First-principles data

1. methyl-functionalized amorphous SiO2 (model of SiOCH) with 2.8 Si-CH3/nm² and 1.4 OH/nm², reaction Ru(tmm)(CO)3 → Ru(tmm)(CO)2* + CO (Ru(tmm)(CO)3 = tricarbonyl(trimethylenemethane)ruthenium) at a full inhibitor layer of (dimethylamino)dimethyl(octyl)silane (bound by SiMe2(nOct)(NMe2) + H* → SiC10H23* + C2H7N; 0.7 per nm²), 1.45 nm² cell: optB88-vdW//r2SCAN+rVV10 (remark: not checked against measurements; one patch of a glass that a learned potential made; the slab may have a lower form) apparent barrier (transition state vs. separated reactants) 1.23 eV, barrier height measured from the adsorbed state 1.95 eV, shift of the transition-state energy by the inhibitor, inhibited less uninhibited surface, each at its best site 0.28 eV, ΔE_rxn (separated reactants → adsorbed products) 0.91 eV, energy of the separated products relative to the separated reactants 1.22 eV